Simulation summary

OH-functionalized amorphous SiO$_{2}$ at 4.1 OH/nm², etch step (*O)3SiF + HF(g) + MeOH(g) → (*O)2SiF2 + *OH + CH3OH(g) (HF breaking the Si-O back bond, with MeOH as the proton's relay), at the silicon atom that originally has one 1.58 Å Si-F bond and 1.60, 1.61 and 1.63 Å Si-O bonds, losing the 1.63 Å bond, 1.45 nm² per cell by HSE06-D3(BJ)//r2SCAN+rVV10 (remark: not checked against measurements; one patch of a glass that a learned potential made; one site of one small amorphous model; the reference surface relaxed to a lower form; the surface is metastable, as it has a lower form) -> co-adsorption energy of the two reactant molecules (negative if bound) -1.26 eV, energy of the separated products relative to the separated reactants -1.30 eV, energy of the adsorbed products relative to the separated reactants -2.02 eV, E$_{des}$ of the gaseous product 0.73 eV
gas-phase oxidative addition Rh(acac)(cod) + N2H4 → Rh(acac)(NH2)2(cod), acac: acetylacetonate, cod: 1,5-cyclooctadiene by ωB97X-D3(BJ) -> Hirshfeld (stockholder) charge of rhodium in the product 0.52 e
diamond cubic Si, substitutional Au neighboring substitutional N, N↑ − N↓ equivalent to 1 μB at q = +1 and 2 μB at q = 0 by DD-r2SCAN (remark: the spin is unsure; the carrier changes its orbital on the way; from an extrapolated curve; such barriers missed their lab check, and real ones can be far lower) -> classical h⁺ capture barrier (CCD curve crossing, q$_{initial}$ = 0) 0.01 eV
V_O filled by two H in low-density amorphous InGaZnO$_{4}$ (mass density 5.53 g/cm³), site average by HSE06 + transition-state theory with r2SCAN prefactors (remark: a learned potential made the glass; not checked against measurements) -> log10 of the lowest-barrier reaction rate (per second) from two H on metals to H$_{2}$ at 100 °C in charge state 0 -4.8, log10 of the lowest-barrier reaction rate (per second) from two H on metals to H$_{2}$ at 250 °C in charge state 0 0.4, log10 of the lowest-barrier reaction rate (per second) from two H on metals to H$_{2}$ at 400 °C in charge state 0 3.3
amorphous Ga-Zn oxide (Ga:Zn = 1:1), Zn atom (bonded to 4 O; 3.40 Å from the defect) at an O vacancy (charge +2; the missing O was bonded to 1 Ga and 2 Zn; nearest metals Zn at 1.9 Å, Ga at 2.4 Å, Zn at 2.4 Å, Ga at 2.7 Å and Zn at 2.8 Å) by DFT-r2SCAN (remark: such values missed their lab check; a learned potential made the glass) -> ⁶⁷Zn quadrupolar coupling constant C_Q -18.7 MHz, asymmetry parameter η of the electric field gradient tensor 0.13
the gas-phase ligand exchange ScBr3 + SiCl(CH3)3 → ScBr2Cl + SiBr(CH3)3 by transition-state theory with Eckart tunneling on ωB97M-V//ωB97X-D3(BJ) (remark: not checked against measurements; overstated, as the saddle lies below the reactants) -> log₁₀ reaction probability per collision (100 °C, high-pressure limit) -5.1, log₁₀ reaction probability per collision (200 °C, high-pressure limit) -5.2, log₁₀ reaction probability per collision (300 °C, high-pressure limit) -5.3, log₁₀ reaction probability per collision (400 °C, high-pressure limit) -5.4
gaseous CrF5, name: chromium pentafluoride by G0W0@ωB97X-D3(BJ)//ωB97X-D3(BJ) (remark: not checked against measurements) -> E$_{B}$ of occupied level 1 (numbered from the HOMO, degenerate levels grouped) 13.3 eV, E$_{B}$ of occupied level 2 (numbered from the HOMO, degenerate levels grouped) 14.9 eV, E$_{B}$ of occupied level 3 (numbered from the HOMO, degenerate levels grouped) 15.2 eV, E$_{B}$ of occupied level 4 (numbered from the HOMO, degenerate levels grouped) 15.2 eV, E$_{B}$ of occupied level 5 (numbered from the HOMO, degenerate levels grouped) 15.5 eV, E$_{B}$ of occupied level 6 (numbered from the HOMO, degenerate levels grouped) 16.3 eV
reaction NiCl2* + Al* → AlCl* + NiCl* on Al/Ni-terminated NiAl(110) precovered with 12.8 Al per nm², 0.94 nm² of surface per periodic cell by rev-vdW-DF2 (remark: the surface itself rearranges; the barrier may be too low, as DFT didn't follow the whole path; DFT didn't follow the whole path) -> d(Ni–Cl) at the transition state for the bond being cleaved 2.34 Å, Cl-Al separation at the saddle point for the nascent bond 2.79 Å, transition-state imaginary-mode wavenumber with immobile slab atoms, sign dropped 65 1/cm, net QTAIM charge on the adsorbate in the transition state -2.82 e, zero-point energy correction to the forward activation energy -0.01 eV
aqueous cleavage of the Si-B bond of Si(OH)3-BH3⁻ (a cluster model of boron-doped silicon) by F⁻, dissociative mechanism, 3 additional explicit waters, etchant concentration 1 mol/L by ωB97M-V/SMD//B3LYP-D4 (remark: this method missed its lab check; the change with temperature is unreliable; continuum solvation is poor at so high a charge) -> Gibbs free energy barrier at 80 °C (largest rise from the reactants or any preceding minimum) 165.8 kJ/mol, log10 of the reaction rate per bond in 1/s from the Eyring equation at 80 °C with 1 M etchant -11.7
A-type La$_{2}$O$_{3}$, Al substitutional on La neighboring an Y substitutional on La, charge +1, spin 1/2, about C1 symmetry, nucleus: La with 7 O at 2.37 to 2.87 Å, 2.58 Å from the atom with the most spin by r2SCAN on HSE06 geometries (remark: a lower, rearranged state exists; the isotropic part lacks core polarization) -> ¹³⁹La isotropic hyperfine coupling constant -17.7 MHz, anisotropic ¹³⁹La hyperfine coupling constant b (A∥ = a + 2b) -1.47 MHz
gas-phase reaction RhHF$_{5}$ + H$_{2}$ → RhH$_{2}$F$_{4}$ + HF by ωB97M-V//ωB97X-D3(BJ) (remark: this method missed its lab check on transition metals' reaction enthalpies; a species has a lower, rearranged form; a species is a high-lying quartet, not what would really form) -> ΔH$_{rxn}$ at 298 K -91.7 kJ/mol, reaction Gibbs free energy (T = 100 °C, p = 1 bar) -103.5 kJ/mol, reaction Gibbs free energy (T = 200 °C, p = 1 bar) -106.9 kJ/mol, reaction Gibbs free energy (T = 300 °C, p = 1 bar) -110.5 kJ/mol, reaction Gibbs free energy (T = 400 °C, p = 1 bar) -114.1 kJ/mol
H$_{2}$O* + I* → HI* + OH* on the Si-terminated HfSi(210) surface (b < c < a) by harmonic transition-state theory on RPBE//rev-vdW-DF2 -> log10 of the backward rate constant in site⁻¹ s⁻¹ at 300 °C and unit coverages 9.7
N$_{2}$O(ads) → N$_{2}$(ads) + O(ads) on acetylacetonate-covered Rh(111) (1.9 ligands/nm²), 1.57 nm² cell, acac: acetylacetonate by rev-vdW-DF2 (remark: not checked against measurements) -> energy of reaction with all species adsorbed separately -2.49 eV
alpha-GaN, Mg substitutional on Ga neighboring a Mn substitutional on Ga, charge +1, spin 1, about Cs symmetry, nucleus: Ga with 4 N at 1.92 to 2.04 Å, 3.2 Å from the atom with the most spin, mean of 2 alike by DFT-HSE06 (remark: the isotropic part lacks core polarization) -> ⁶⁹Ga A-tensor eigenvalue of least magnitude 24.2 MHz, middle principal value of A(⁶⁹Ga) by magnitude 24.4 MHz, gallium-69 hyperfine parameter along the principal axis of strongest coupling 29.8 MHz
ferroelectric orthorhombic HfO$_{2}$, C substitutional on O, O site type: 4 × Hf at mean 2.18 Å, spin polarization 1 μB at q = -1 and 0 μB at q = -2 by HSE06 + one-dimensional multiphonon theory (remark: from an extrapolated curve; other routes probably dominate; such values missed their lab check badly, and real capture can be far faster) -> direct non-radiative multiphonon capture cross-section for holes at room temperature, defect initially in charge state -2 3.6e-24 cm², direct non-radiative multiphonon capture cross-section for holes at 450 K, defect initially in charge state -2 9.7e-23 cm², hole trapping coefficient at room temperature via direct multiphonon emission, trap charge state -2 prior to capture 2.2e-17 cm³/s, apparent activation energy E$_{σ}$ for hole capture at charge -2, from the cross-section near 300 K 0.18 eV
surface-hydroxylated bixbyite-structured Y$_{2}$O$_{3}$(111) bearing 3.1 bridge-bonded OH per nm², C atom (in C5HF6O2; bonded to H and 2 C) of reacted hexafluoroacetylacetone (enol) (split into C5HF6O2 (on Y) and H (on O)), adsorption density 0.52 nm⁻² by r2SCAN ΔSCF on r2SCAN+rVV10 geometries (remark: not checked against measurements; other products may be lower; less sure, as electrons probably drifted into a level that the hole pulls down) -> ΔE$_{B}$(C 1s) relative to C bound to H and 2 C in gaseous H(hfac) -2.47 eV, final-state (screening) part of the C 1s shift (relative to C bonded to H and 2 C in gaseous Hhfac) -1.20 eV
amorphous 3:1:2 indium-gallium-zinc oxide, O atom (bonded to 3 In and 1 Zn; 2.94 Å from the defect) at an O vacancy (charge 0; the missing O was bonded to 3 In and 1 Ga; nearest metals In at 1.5 Å, Ga at 1.8 Å, In at 2.3 Å, In at 2.4 Å and Zn at 3.0 Å) by DFT-r2SCAN (remark: not checked against measurements; a learned potential made the glass; it may ionize in a larger cell; with the core hole its sign may differ) -> initial-state O 1s core-level shift (CLS) from the mean O binding energy in the defect-free film 0.03 eV, initial-state contribution to the O 1s binding energy shift, referenced to the same atom with no defect present 0.04 eV
decomposition of surface-bound RuOF4 to surface-bound RuF4 and O on Ru(0001) with 23.6 coadsorbed B atoms per nm², supercell area of 1.02 nm² by RPBE//rev-vdW-DF2 (remark: the layer has a lower arrangement that the search missed; the surface itself rearranges; the layer rearranges into a higher form than its reference, and a lower one may exist; the search may have missed a lower arrangement of the layer; it binds differently on the clean surface; further bonds break past the saddle) -> transition-state energy relative to that on the clean surface, both referenced to the gas phase -0.67 eV
amorphous La2Hf2O7, one H2O molecule, at one cell's lowest site, centred 2.28 Å from the nearest atom of the undisturbed glass, closest contact H to O 1.76 Å by PBE0-D3(BJ) on r2SCAN+rVV10 geometries (remark: not checked against measurements; a learned potential made the glass; bonds of the glass change; for the intact gas, which may also react with the glass; the energy may include a settling of the glass; a lower site may be missing) -> insertion energy (from the gas phase, negative when bound) -0.89 eV
amorphous 1:1:4 indium-gallium-zinc oxide, nearest metal to an H on metal at an O vacancy holding one H (charge +1) by LAK on r2SCAN geometries (remark: such values missed their lab check; a learned potential made the glass; some sites include a lasting rearrangement of the glass) -> absolute ⁷¹Ga C_Q (highest of 8 sites where that metal is Ga) 31.1 MHz, 1σ spread of the ⁷¹Ga NQCC (C_Q, absolute value) across 8 Ga-occupied sites 9.5 MHz
TaN (space group P-62m), dissolved Ag, rich limits set by the pure elements or spontaneous vacancies, ignoring other compounds by RPBE on r2SCAN geometries (remark: the same calculation in r2SCAN missed its lab check; may not be converged with the cell's size; this route is in doubt) -> activation energy for Ta-vacancy-mediated diffusion at equilibrium under Ta-rich conditions, referenced to the most stable site 6.07 eV, activation energy for Ta-vacancy-mediated diffusion at equilibrium under N-rich conditions, referenced to the most stable site 4.10 eV
the aqueous cleavage of the Si-O bond of SiH(CH3)2-OSiH3 (a cluster model of a silylated oxide or low-k film) by water, 3 further explicit waters, in pure water, direct path with no adduct by r2SCAN-D4/SMD//B3LYP-D4 (remark: this method missed its lab check) -> Gibbs free energy barrier at 25 °C (largest rise from the reactants or any preceding minimum) 106.6 kJ/mol, log10 of the pseudo-first-order Eyring rate constant per bond in s⁻¹ at 25 °C in pure water -5.9
the aqueous cleavage of the Si-H bond of Si(OH)-H on an edge of a ten-atom cage cut from silicon and capped with H, as on a (100) face (a cluster model of silicon) by acid hydrolysis with H3O⁺, 3 further explicit waters, etchant at 1 mol/L, direct path with no adduct by ωB97M-V/C-PCM//B3LYP-D4 (remark: this method missed its lab check; the change with temperature is unreliable; probably too high, as the hydronium must stay beside the bond) -> log10 of the reaction rate per bond in 1/s from the Eyring equation at 80 °C with 1 M etchant -8.1, log10 of the reaction rate per bond in 1/s from the Eyring equation at 160 °C with 1 M etchant -5.9
bilayer of α-In2Se3-type In2S3 (fourfold side up) on α-In2Se3-type In2S3 (fourfold side down) midway between AbBcA BaCcB and AbBcA CbAaC stacking, out-of-plane pressure of 4 GPa, stacking labeled bottom to top, anions in uppercase by DFT (LDA) (remark: not checked against measurements; a layer's own planes slip at some shifts, so it may keep its form only by symmetry) -> energy (enthalpy) relative to AbBcA BaCcB stacking 65.17 meV per unit cell, interlayer separation measured between the facing planes of atoms 2.499 Å
phosphorus at a Σ7 (321)[$\bar{1}$11] symmetrical tilt grain boundary in face-centered cubic iridium, sitting substitutionally on Ir positions, solute excess counted as 3.62 solute atoms per nm² by PBEsol + Landauer transport (remark: the same calculation in r2SCAN missed its lab check on pure metals' clean boundaries; the solute changed the boundary's structure; may not be converged) -> RA_doped − RA_clean 0.049 fΩ m², RA 0.772 fΩ m², mean electron reflection probability 60.9 %, G/A (Landauer) 0.7883 ×10¹⁵ S/m²
H interstitial near the polar-face interfaces of SiO$_{2}$ on 4H-SiC, model 3, 2.4 Å into the amorphous SiO2 from interface 2, the C face, (000-1), of 4H-SiC against SiO2, bonded to 1 O at charge +1, bonded to 1 O at charge -1, Fermi level at the VBM of 4H-SiC, against H2 molecules by HISS (remark: one site in one model; includes a wider rearrangement of the stack; its rebonding leaves an atom further out short of a bond; involves a charge that breaks a bond of the interface's own; the H stays a proton, with its electrons on the stack's own atoms; not checked against measurements) -> E$_{form}$(q = 0) 0.09 eV, E$_{form}$(q = -1) 2.46 eV
protonolysis reaction PtF$_{6}$ + CH$_{3}$CH(CH$_{3}$)OH → Pt(CH$_{3}$CH(CH$_{3}$)O)F$_{5}$ + HF in the gas phase by PBE0-D3(BJ)//ωB97X-D3(BJ) (remark: the same calculation in ωB97M-V missed its lab check on transition metals' reaction enthalpies; a species has a lower, rearranged form; strong spin-orbit coupling is left out) -> ΔH$_{rxn}$ at 298 K -150.1 kJ/mol
gas-phase ion-pair formation e⁻ + SbH2(OtBu) → SbH2⁻ + OtBu⁺ (rearranged) + e⁻ by B2GP-PLYP-D3(BJ)//ωB97X-D3(BJ) (remark: not checked against measurements) -> minimum energy thermochemically required for the reaction at 0 K 7.36 eV
4H-SiC, Cl substitutional on C neighboring a N substitutional on C, 4H polytype, charge +1, spin 1/2, on the hexagonal site of C and the hexagonal site of C, about C1 symmetry, nucleus: Si with 4 C at 1.88 to 1.90 Å and 1 Si at 2.64 Å, 2.64 Å from the atom with the most spin by DFT-HSE06 (remark: the isotropic part lacks core polarization) -> smallest-magnitude principal value of the ²⁹Si hyperfine tensor -20.1 MHz, median-magnitude eigenvalue of A(²⁹Si) -20.4 MHz, ²⁹Si HF tensor principal value A$_{ii}$ (largest in magnitude) -24.7 MHz
monoclinic Ga$_{2}$O$_{3}$, Li substitutional on Ga neighboring H at an interstitial site, Ga site type: 4 × O at mean 1.84 Å, spin polarization 2 μB at q = +1 and 1 μB at q = 0 by HISS -> total mass-weighted distortion ΔQ (+1/0) 2.45 amu^½ Å, largest shift in atomic position between the relaxed +1 and 0 charge states 0.19 Å
interstitial H near the HfO$_{2}$/GaN(0001) interface, z = 0.1 Å into the GaN from interface 2, GaN N face (000$\bar{1}$) against HfO$_{2}$, coordination 1 N (q = +1) and 2 Hf (q = -1) by DFT-HSE06 (remark: one site in one model; the H stays a proton, with its electrons on the stack's own atoms; this method missed its lab check) -> Fermi-contact term A$_{iso}$ for Hf-177, atom of highest spin density, q = 0 137.0 MHz
zinc-blende GaAs (space group F-43m), C on As's site next to Ga on As's site, in its lowest form at each charge by HSEsol (remark: the spin is unsure) -> relaxation volume ΔV$_{rel}$ of the 0 charge state -18.3 Å^3, minimum dE_f/dε over defect orientations for biaxial tensile strain in the (001) plane, charge state 0 74 meV/%, (dE_f/dε_∥)_max over orientations, (001) biaxial strain, tension positive, q = 0 132 meV/%, strain derivative of the defect formation energy for uniaxial stress along [110] (tensile strain positive), charge state 0, minimum over defect orientations 2 meV/%, highest slope of formation energy vs. tensile strain among defect orientations, uniaxial stress along [110], charge 0 89 meV/%